DFT results

With r2SCAN, we obtain for hexagonal ScAuGe in P6_3mc, No. 186 a density of 9.33 g/cm^3, a ΔE vs. competing phases of -51 meV per atom, an E_coh per atom of 4.56 eV per atom and an electronic density of states at the Fermi level N(EF) of 0.14 per eV per atom.
Experimentally, Ni3N (P6322) has a density of 7.91 g/cm³ (X-ray). With r2SCAN, we obtain for Ni3N in Pm-3m a density of 6.51 g/cm^3, a ΔE vs. competing phases of 241 meV per atom, an E_coh per atom of 4.45 eV per atom and an electronic density of states at the Fermi level N(EF) of 0.87 per eV per atom.
With r2SCAN+rVV10, we obtain for Pb3V2O8 in R-3m a density of 7.61 g/cm^3, a ΔE vs. competing phases of 15 meV per atom and an E_coh per atom of 5.32 eV per atom.
With r2SCAN, we obtain for Ho2O2Se in I4/mmm a density of 8.49 g/cm^3 and a ΔE vs. competing phases of 40 meV per atom.
Calculations on rhombohedral K3Cu3P2 in R-3m, No. 166 with r2SCAN yield a density of 3.31 g/cm^3 and a ΔE vs. competing phases of -39 meV per atom.
Calculations on tetragonal YCo2Ge2 in I4/mmm, No. 139 (spin polarization neglected) with r2SCAN yield a density of 7.53 g/cm^3 and an electronic density of states at the Fermi level N(EF) of 0.467 per eV per atom.
With r2SCAN+U, we obtain for tetragonal Sr3V2O7 in I4/mmm, No. 139 a density of 5.29 g/cm^3.
Calculations on monoclinic LuSb3O9 in Cc, No. 9 with r2SCAN+rVV10 yield a density of 6.72 g/cm^3, a ΔE vs. competing phases of 213 meV per atom and an E_coh per atom of 4.76 eV per atom.